Task: estimate the WC result for ordered Hf0.5Ti0.5N (C2/m).
Answer: DOS within ~0.4 eV of EF 0.397 states/eV per atom